DFT results

Within DFT-PBEsol, neutral antisite aluminum on the hafnium sublattice in cubic Al1 Cr1 Fe1 Hf1 [F-43m] (32-site supercell) is found to have a total spin moment per cell of 23.05 μ_B and a largest local spin magnetic moment μ_spin of 2.519 μ_B.
A lithium dopant on a magnesium site (site 2 of 3) in monoclinic ordered Mg0.625Zn0.375O [P2/m] (1/10 substitution) was studied in DFT (LDA) (remark: doubtful: it includes the strain energy of another functional's geometry), where its substitution energy equals 3.4 eV.
Within PET-OMat-S (machine-learned potential), the neutral calcium vacancy in tetragonal Ca1 Pt2 Si1 Zn1 [P4/nmm] (30-atom simulation cell, with respect to the elemental phases) is found to have a defect formation energy of 3.2 eV.
monoclinic Li2 Na2 Np1 O5 [Cm] was studied in PBEsol+U, where its largest local spin magnetic moment μ_spin equals 1.263 μ_B.
The neutral tellurium vacancy (site 2 of 2) in rhombohedral Pb8 S3 Se1 Te4 [R-3m] (32-atom simulation cell, with respect to the elemental phases) was studied in DFT-PBEsol, where its defect formation energy equals 2.1 eV.
Within DFT-HSE06, the cubic F6 Ge1 Sr1 (110) surface [Fm-3m] (thickness t = 5.9 Å) is found to have a specific surface energy of 0.5 J m-2.
A vanadium dopant on a titanium site (next to 8 Al, 1 Ta and 3 Ti) in orthorhombic Al6 Ta1 Ti5 [Cmmm] (1/15 substitution) was studied in r²SCAN+D3(BJ)-ATM, where its average DOS within approximately ±0.4 eV of the Fermi level equals 0.689 states/eV per atom.
Within DFT-PBEsol, monoclinic O5 Ti1 W1 [Cm] is found to have an average volume per atom of 13 Å³ per atom.
Within GAM, the (110) surface of Ti4VPd3 [P4/mmm] (10.2 Å film) (remark: doubtful) is found to have an average DOS within approximately ±0.2 eV of the Fermi level of 1.193 states/eV per atom, a near-EF spin polarization of 13.48 % and a largest local spin magnetic moment μ_spin of 1.911 μ_B.
Within HISS, the tetragonal Ir8 Rh1 (100) surface [I4/mmm] (thickness t = 16.2 Å) is found to have an average DOS within approximately ±0.2 eV of the Fermi level of 0.747 states/eV per atom.
Within DFT-r2SCAN, Co substituting for W in SrWO4 [C2/c] (1 in 4) is found to have a substitution energy of 8.9 eV.
P substituting for As in CuGeAsS [R3m] (6.25% P) was studied in DFT (LDA), where its average DOS within approximately ±0.4 eV of the Fermi level equals 0.112 states/eV per atom.
Within DFT-HSE06, the tetragonal Bi1 O1 S2 Te1 (101) surface [P4/nmm] (thickness t = 11.3 Å) (remark: doubtful) is found to have an average DOS within approximately ±0.2 eV of the Fermi level of 0.193 states/eV per atom.
A sulfur dopant on an oxygen site in trigonal Ba1 Bi2 O6 [P-31m] (1/18 substitution) was studied in r²SCAN+D3(BJ)-ATM, where its substitution energy equals 1.7 eV.
Within BLYP, the tetragonal Ge1 Ir1 Mg1 (100) surface [P4/nmm] (thickness t = 12.2 Å) is found to have an average DOS within approximately ±0.2 eV of the Fermi level of 0.511 states/eV per atom.
Within r²SCAN+SOC, α-Nb2C [Pnma] is found to have an average DOS within approximately ±0.4 eV of the Fermi level of 0.364 states/eV per atom.
tetragonal Al2 Te5 [I4/m] was studied in PBEsol+D3(BJ), where its me* equals 0.74 mₑ.
Within SevenNet-l3i5 (machine-learned potential), the trigonal Ge2 La1 Ni2 Ti1 (11-20) surface [P-3m1] (thickness t = 4.1 Å) is found to have a specific surface energy of 1.1 J m-2.
Within AM05, the (11-20) surface of CdInPS [R3m] (8.3 Å film) is found to have a specific surface energy of 0.5 J m-2.
the tetragonal Ag2 In1 Sr2 (100) surface [P4/mbm] (thickness t = 8.1 Å) was studied in DFT-HSE06 (remark: doubtful), where its average DOS within approximately ±0.2 eV of the Fermi level equals 0.523 states/eV per atom.
Within TM, Zr substituting for Ta in TaNbMo2C2 [P3m1] (1 in 4) (remark: doubtful: it includes the strain energy of another functional's geometry) is found to have a substitution energy of 0.0 eV.
Within r²SCAN+D3(BJ), a chlorine dopant on a selenium site in trigonal ordered WS1.5Se0.5 [P3m1] (1/4 substitution) is found to have a substitution energy of 1.0 eV.
rhombohedral B2 Ni1 O6 V1 [R-3] was studied in DFT-PBEsol (remark: not the ground state), where its unit-cell edge length a equals 4.575 Å and its c-axis lattice parameter equals 14.13 Å.
Within DFT-r2SCAN, hexagonal Co1 Zn8 [P-62m] is found to have a unit-cell edge length a of 7.325 Å, a c-axis lattice parameter of 2.645 Å, a density of 7.862 g cm⁻³, an average nearest-neighbor distance of 2.572 Å and a Zn–neighbour distance averaged over the 11 closest atoms of 2.684 Å.
Within DFT-PBEsol, the (101) surface of Y5Pd4In [P4/mmm] (10.3 Å film) (remark: doubtful: the cells may differ in a second way, such as a distortion that only some of them made, so their differences needn't come from the stated change) is found to have a specific surface energy of 1.5 J m-2.
A neutral Cd vacancy in CdI3 [C2] (32-atom cell) was studied in DFT-r2SCAN, where its average outward displacement of the defect's nearest neighbors equals -0.288 Å and its max. displacement of host atoms equals 1.718 Å.
Mg2Ni3Si [R-3m] was studied in DFT-r2SCAN, where its average DOS within approximately ±0.4 eV of the Fermi level equals 0.415 states/eV per atom.
rhombohedral Ba5 Li1 Nb4 O15 [R-3m] was studied in DFT-HSE06, where its average DOS within approximately ±0.4 eV of the Fermi level equals 0.140 states/eV per atom.
the trigonal Ba1 Ga2 Pt2 Sr1 (11-20) surface [P-3m1] (thickness t = 6.5 Å) was studied in r²SCAN+SOC (remark: doubtful: it includes the strain energy of another functional's geometry), where its specific surface energy equals 0.9 J m-2.
Within PET-OMat-S (machine-learned potential), rhombohedral Co5 Cu1 Ni1 [R3m] is found to have a C44 of 73.83 GPa, a Poisson's ratio νH in the Hill approximation of 0.287, an isotropic aggregate VP of 5.713 km/s, an isotropic aggregate VS of 3.124 km/s and a θD from elastic constants of 466.7 K.
A hafnium dopant on a scandium site (site 1 of 2) in orthorhombic Mg1 N4 Sc2 Sn1 [Pmm2] (1/8 substitution) was studied in DFT-HSE06, where its calculated largest energy gap near the Fermi level equals 1.418 eV and its calculated highest occupied to lowest unoccupied eigenvalue gap equals 0.000 eV.
Within DFT-r2SCAN, an arsenic dopant on an oxygen site (site 3 of 4) in triclinic H2 Na2 Ni3 O10 P2 [P-1] (1/20 substitution) is found to have a total spin moment per cell of 11 μ_B and a largest local spin magnetic moment μ_spin of 1.696 μ_B.